Simulation summary

monoclinic BaMn2Si2O7 (C2/c) by r²SCAN+U and HSE06 → frequency ω of the strongest infrared-active mode 914 cm-1, highest infrared intensity among the vibrational modes 722 km/mol, total IR intensity 7365 km/mol, highest longitudinal-optic (LO) polar mode frequency 1030 cm-1
rhombohedral caesium chlorate (CsClO3) (R3m) by r²SCAN → frequency ω of the strongest infrared-active mode 949 cm-1, highest infrared intensity among the vibrational modes 1272 km/mol, total IR intensity 1563 km/mol, highest longitudinal-optic (LO) polar mode frequency 1016 cm-1
orthorhombic Mg14MnCrO16 (Pmmm) by r²SCAN+U and HSE06 → frequency ω of the strongest infrared-active mode 385 cm-1, highest infrared intensity among the vibrational modes 5196 km/mol, total IR intensity 19477 km/mol, highest longitudinal-optic (LO) polar mode frequency 712 cm-1
triclinic In2CrF6 (P-1) by r²SCAN+U and HSE06 → frequency ω of the strongest infrared-active mode 512 cm-1, highest infrared intensity among the vibrational modes 696 km/mol, total IR intensity 2568 km/mol, highest longitudinal-optic (LO) polar mode frequency 599 cm-1
triclinic Mg3BiSb (P-1) by r²SCAN+rVV10 and r²SCAN → frequency ω of the strongest infrared-active mode 200 cm-1, highest infrared intensity among the vibrational modes 465 km/mol, total IR intensity 1668 km/mol, highest longitudinal-optic (LO) polar mode frequency 289 cm-1
triclinic SrGe2O5 (P-1) by r²SCAN → frequency ω of the strongest infrared-active mode 709 cm-1, highest infrared intensity among the vibrational modes 899 km/mol, total IR intensity 5575 km/mol, highest longitudinal-optic (LO) polar mode frequency 831 cm-1
monoclinic tricalcium dinitride (Ca3N2) (C2/m) by r²SCAN → frequency ω of the strongest infrared-active mode 360 cm-1, highest infrared intensity among the vibrational modes 1003 km/mol, total IR intensity 4731 km/mol, highest longitudinal-optic (LO) polar mode frequency 578 cm-1
tetragonal CuMn2InSe4 (I-42m) by r²SCAN+rVV10 and HSE06 → frequency ω of the strongest infrared-active mode 202 cm-1, highest infrared intensity among the vibrational modes 366 km/mol, total IR intensity 1135 km/mol, highest longitudinal-optic (LO) polar mode frequency 250 cm-1
monoclinic CuNiP2O7 (C2) by r²SCAN+U and HSE06 → frequency ω of the strongest infrared-active mode 1013 cm-1, highest infrared intensity among the vibrational modes 2299 km/mol, total IR intensity 8806 km/mol, highest longitudinal-optic (LO) polar mode frequency 1259 cm-1
tetragonal CaAg2V4O12 (P4/nbm) by r²SCAN → frequency ω of the strongest infrared-active mode 763 cm-1, highest infrared intensity among the vibrational modes 9183 km/mol, total IR intensity 16572 km/mol, highest longitudinal-optic (LO) polar mode frequency 963 cm-1
orthorhombic La3PSe6 (Cmc21) by r²SCAN+rVV10 and r²SCAN → frequency ω of the strongest infrared-active mode 154 cm-1, highest infrared intensity among the vibrational modes 470 km/mol, total IR intensity 2640 km/mol, highest longitudinal-optic (LO) polar mode frequency 342 cm-1
YCoTeO6 (P-31c) by r²SCAN+U → frequency ω of the strongest infrared-active mode 511 cm-1, highest infrared intensity among the vibrational modes 2566 km/mol, total IR intensity 6072 km/mol, highest longitudinal-optic (LO) polar mode frequency 747 cm-1
Aurivillius-phase SrBi2Ta2O9 (Cmc21) by r²SCAN → frequency ω of the strongest infrared-active mode 188 cm-1, highest infrared intensity among the vibrational modes 3112 km/mol, total IR intensity 21468 km/mol, highest longitudinal-optic (LO) polar mode frequency 922 cm-1
monoclinic calcium metaniobate (CaNb2O6) (C2/m) by r²SCAN → frequency ω of the strongest infrared-active mode 516 cm-1, highest infrared intensity among the vibrational modes 2908 km/mol, total IR intensity 10493 km/mol, highest longitudinal-optic (LO) polar mode frequency 898 cm-1
Co2P2O7 (P21/c) by r²SCAN+U and HSE06 → frequency ω of the strongest infrared-active mode 1070 cm-1, highest infrared intensity among the vibrational modes 2076 km/mol, total IR intensity 8809 km/mol, highest longitudinal-optic (LO) polar mode frequency 1232 cm-1
trigonal Ca2SnSe3 (P-3m1) by r²SCAN+rVV10 and r²SCAN → frequency ω of the strongest infrared-active mode 179 cm-1, highest infrared intensity among the vibrational modes 935 km/mol, total IR intensity 2235 km/mol, highest longitudinal-optic (LO) polar mode frequency 258 cm-1
AlSiSe3 (P-31m) by r²SCAN+rVV10 and r²SCAN → frequency ω of the strongest infrared-active mode 233 cm-1, highest infrared intensity among the vibrational modes 1170 km/mol, total IR intensity 1819 km/mol, highest longitudinal-optic (LO) polar mode frequency 448 cm-1
brannerite-type manganese(II) metavanadate by r²SCAN+U and HSE06 → frequency ω of the strongest infrared-active mode 509 cm-1, highest infrared intensity among the vibrational modes 4394 km/mol, total IR intensity 11848 km/mol, highest longitudinal-optic (LO) polar mode frequency 962 cm-1
monoclinic La4N2Se2S (C2/m) by r²SCAN → frequency ω of the strongest infrared-active mode 498 cm-1, highest infrared intensity among the vibrational modes 3036 km/mol, total IR intensity 9365 km/mol, highest longitudinal-optic (LO) polar mode frequency 599 cm-1
orthorhombic Tl2MnF5·H2O (Cmcm) by r²SCAN+U+rVV10 and HSE06 → frequency ω of the strongest infrared-active mode 3505 cm-1, highest infrared intensity among the vibrational modes 1274 km/mol, total IR intensity 5066 km/mol, highest longitudinal-optic (LO) polar mode frequency 3527 cm-1
hexagonal Ca10V3O12(PO4)3F2 (P-6) by r²SCAN → frequency ω of the strongest infrared-active mode 826 cm-1, highest infrared intensity among the vibrational modes 5128 km/mol, total IR intensity 26672 km/mol, highest longitudinal-optic (LO) polar mode frequency 1093 cm-1
trigonal HfSeS (P3m1) by r²SCAN+rVV10 and r²SCAN → frequency ω of the strongest infrared-active mode 115 cm-1, highest infrared intensity among the vibrational modes 938 km/mol, total IR intensity 1525 km/mol, highest longitudinal-optic (LO) polar mode frequency 316 cm-1
monoclinic CsKNi(CN)4 (C2/c) by r²SCAN → frequency ω of the strongest infrared-active mode 2161 cm-1, highest infrared intensity among the vibrational modes 325 km/mol, total IR intensity 1310 km/mol, highest longitudinal-optic (LO) polar mode frequency 2168 cm-1
trigonal Mo2Se3S (P3m1) by r²SCAN+rVV10 and r²SCAN → frequency ω of the strongest infrared-active mode 290 cm-1, highest infrared intensity among the vibrational modes 89.7 km/mol, total IR intensity 164 km/mol, highest longitudinal-optic (LO) polar mode frequency 438 cm-1
MnP2S6 (C2) by r²SCAN+rVV10 and HSE06 → frequency ω of the strongest infrared-active mode 570 cm-1, highest infrared intensity among the vibrational modes 662 km/mol, total IR intensity 3002 km/mol, highest longitudinal-optic (LO) polar mode frequency 593 cm-1
hexagonal yttrium heptatantalate (YTa7O19) (P-6c2) by r²SCAN → frequency ω of the strongest infrared-active mode 270 cm-1, highest infrared intensity among the vibrational modes 5178 km/mol, total IR intensity 45705 km/mol, highest longitudinal-optic (LO) polar mode frequency 991 cm-1
triclinic Y4Al4O11 (P1) by r²SCAN → frequency ω of the strongest infrared-active mode 443 cm-1, highest infrared intensity among the vibrational modes 2171 km/mol, total IR intensity 18206 km/mol, highest longitudinal-optic (LO) polar mode frequency 747 cm-1
BaEr2S4 (Pnma) by r²SCAN → frequency ω of the strongest infrared-active mode 184 cm-1, highest infrared intensity among the vibrational modes 1108 km/mol, total IR intensity 3159 km/mol, highest longitudinal-optic (LO) polar mode frequency 332 cm-1
CrF5 (Pbcm) by r²SCAN+U+rVV10 and HSE06 → frequency ω of the strongest infrared-active mode 717 cm-1, highest infrared intensity among the vibrational modes 389 km/mol, total IR intensity 1975 km/mol, highest longitudinal-optic (LO) polar mode frequency 861 cm-1
cubic lead disulfide (PbS2) (Pa-3) by r²SCAN+rVV10 and r²SCAN → frequency ω of the strongest infrared-active mode 120 cm-1, highest infrared intensity among the vibrational modes 869 km/mol, total IR intensity 919 km/mol, highest longitudinal-optic (LO) polar mode frequency 189 cm-1
Ag2HgSI2 (Cmc21) by r²SCAN+rVV10 and r²SCAN → frequency ω of the strongest infrared-active mode 345 cm-1, highest infrared intensity among the vibrational modes 137 km/mol, total IR intensity 423 km/mol, highest longitudinal-optic (LO) polar mode frequency 355 cm-1
orthorhombic iodine oxytrifluoride (IOF3) (P212121) by r²SCAN+rVV10 and r²SCAN → frequency ω of the strongest infrared-active mode 481 cm-1, highest infrared intensity among the vibrational modes 555 km/mol, total IR intensity 2356 km/mol, highest longitudinal-optic (LO) polar mode frequency 848 cm-1